[optB88-vdW] monoclinic ordered ZnS0.375Se0.25Te0.375 in Pm, neutral point defect V_{Te} (site 3 of 3), 32-atom cell, from the pure elements (remark: doubtful: it includes the strain energy of another functional's geometry): formation energy = 2.14 eV
[PET-OMat-S (machine-learned potential)] Ti2RhPtCu2Al2 in P-4m2, neutral Rh-on-Al antisite, 32-atom cell, from the pure elements: formation energy = 1.31 eV
[SCAN] monoclinic In5GaAs3Sb3 in Cm, neutral point defect Ga_{i}, 36-atom cell, from the pure elements (remark: doubtful: it includes the strain energy of another functional's geometry): formation energy = 1.26 eV
[HSE06] hexagonal Ca2RhAl3 in P6_3/mmc, neutral point defect V_{Ca}, 36-atom cell, from the pure elements (remark: doubtful: it includes the strain energy of another functional's geometry): formation energy = 2.25 eV
[SevenNet-l3i5 (machine-learned potential)] tetragonal NbPt6In in P4/mmm, neutral point defect C_{i}, 32-atom cell, from the pure elements: formation energy = 3.00 eV
[optB88-vdW] hexagonal Hf2GeSb in P6_3/mmc, neutral point defect Sb_{Ge}, 32-atom cell, from the pure elements (remark: doubtful: it includes the strain energy of another functional's geometry): formation energy = 0.81 eV
[PBEsol] tetragonal TbAu2Si2 in I4/mmm, neutral point defect Si_{Au}, 25-atom cell, from the pure elements: formation energy = 1.39 eV
[MACE-MPA-0 (machine-learned potential)] tetragonal MgNi2In in P4/mmm, neutral point defect Mg_{Ni}, 32-atom cell, from the pure elements: formation energy = 0.74 eV
[r2SCAN+SOC] monoclinic Hf2Zr4TiN7 in Cm, neutral point defect V_{N} (site 6 of 7), 42-atom cell, from the pure elements (remark: doubtful: it includes the strain energy of another functional's geometry): formation energy = 3.56 eV
[PBEsol] tetragonal Cd3SnSe4 in P4/mmm, neutral point defect V_{Se} (next to 2 Cd and 4 Sn), 32-atom cell, from the pure elements: formation energy = 1.66 eV
[r2SCAN] tetragonal Ta2CrPd9 in P4/mmm, neutral point defect V_{Pd} (site 2 of 4), 24-atom cell, from the pure elements: formation energy = 2.36 eV
[r2SCAN] orthorhombic Ti5Ru6Sb in Immm, neutral point defect V_{Ru} (next to 6 Ru, 1 Sb and 7 Ti), 24-atom cell, from the pure elements: formation energy = 1.92 eV